Computed values

| Crystal | Symmetry | System | Method | Result |
|---|---|---|---|---|
| Al4CdAs4S | R3m | - | DD-RSH-CAM with spin-orbit coupling | calculated energy by which the lowest direct gap exceeds the band gap with the DD-RSH-CAM functional 0.22 eV |
| bismuth indium aluminum selenide Bi11In20AlSe48 | F222 | - | HSEsol | E_f -0.47 eV per atom |
| antifluorite potassium oxide | Fm-3m | - | r²SCAN+rVV10 | net magnetization 0.00 μ_B/atom |
| lanthanum tin silicide La16SnSi11 | P-4 | (211) surface | r2SCAN | E_surf 0.98 J/m2 |
| barium palladium silicide BaPd5Si2 | Immm | (103) surface | r2SCAN | E_surf 0.96 J/m2 |
| CdAg2SiS4 | I-42m | - | r2SCAN | electronic contribution to the dielectric constant from r2SCAN 5.86 |
| rock salt-derived NbMg2N3 | C2/m | - | HSE06 | atomic volume 10.3 Å^3/atom |
| Fe-Pt compound FePt8 | I4/mmm | - | r2SCAN | bulk modulus B 261 GPa |
| scandium antimonide Sc5Sb3 | P63/mcm | - | r2SCAN | atomic volume 22.9 Å^3/atom |
| Er-Ni-In compound Er2Ni2In | P4/mbm | - | r2SCAN | density ρ 9.87 g/cm³; energy above the convex hull of competing phases 29 meV/atom; Fermi-level density of states 0.56 per eV per atom |
| Y3P2Se | P-3m1 | - | r²SCAN+rVV10 | density ρ 4.89 g/cm³; energy above the convex hull of competing phases -5 meV/atom; atomisation energy per atom 5.83 eV per atom; Fermi-level density of states 0.21 per eV per atom |
| MAX-phase Ti2GeC | - | - | r²SCAN+rVV10 | net magnetization 0.00 μ_B/atom |
| Pb4ZrTi3O12 | I4mm | - | G0W0 with spin-orbit coupling | calculated bandgap energy 3.43 eV |
| Co4MnS8 | C2/m | (11-1) surface | r2SCAN | E_surf 0.51 J/m2 |
| Fe-Zn compound Fe2Zn | Cmcm | - | r2SCAN | highest magnetic moment on any atom 2.77 Bohr magnetons; J_s 1.64 T; abs((N_↑ − N_↓)/(N_↑ + N_↓)) at E_F 46 %; min(E_non-FM) − E_FM 39 meV per magnetic atom |
| Sn2Zn2SbP3 | C2 | - | r2SCAN | G 38 GPa; Young modulus 96 GPa |